First-principles data

Within r2SCAN+U, FeReF6 [C2/m] is found to have a mean Bader basin volume (Fe) of 9.6 Å³, a mean Bader basin volume (Re) of 11.7 Å³ and a mean Bader basin volume (F) of 15.0 Å³.

Au5Al2 [C2/c] was studied in r2SCAN, where its mean Bader basin volume (Au) equals 21.6 Å³ and its mean Bader basin volume (Al) equals 6.3 Å³.

the Zr-Ir-Au compound Zr₂IrAu [Amm2, No. 38] was studied in r2SCAN, where its mean Bader basin volume (Zr) equals 13.6 Å³, its mean Bader basin volume (Ir) equals 25.5 Å³ and its mean Bader basin volume (Au) equals 24.6 Å³.

orthorhombic LuFeO3 [Pnma] was studied in r2SCAN+U, where its mean Bader basin volume (Lu) equals 11.5 Å³, its mean Bader basin volume (Fe) equals 7.3 Å³ and its mean Bader basin volume (O) equals 12.0 Å³.

Within r2SCAN, Sc2Ni9Sn [P4/mmm] is found to have a mean Bader basin volume (Sc) of 9.3 Å³, a mean Bader basin volume (Ni) of 12.9 Å³ and a mean Bader basin volume (Sn) of 14.7 Å³.

C15 PrFe₂ was studied in r2SCAN, where its mean Bader basin volume (Pr) equals 20.0 Å³ and its mean Bader basin volume (Fe) equals 16.8 Å³.

Within r2SCAN, Pr4MgCo [F-43m] is found to have a mean Bader basin volume (Pr) of 29.7 Å³, a mean Bader basin volume (Mg) of 28.9 Å³ and a mean Bader basin volume (Co) of 26.7 Å³.

Within r2SCAN, SrPd₄SbAs₂ [P4/mmm, No. 123] is found to have a mean Bader basin volume (Sr) of 18.0 Å³, a mean Bader basin volume (Pd) of 19.7 Å³, a mean Bader basin volume (Sb) of 19.2 Å³ and a mean Bader basin volume (As) of 20.9 Å³.